Simulation summary

- Mg4Nb2O9 (P-3c1, No. 165): r2SCAN share of the equilibrium shape on {0001} 10.5 %
- Hg2GeSe4 (I-4): r2SCAN+rVV10 shear modulus 18 GPa, Young's modulus 47 GPa
- Ba6In7O16 (211) surface (I-43d, No. 220): r2SCAN surface energy 0.66 J/m²
- AgCdAlTe3 (Cc, No. 9): r2SCAN formation energy -0.47 eV per atom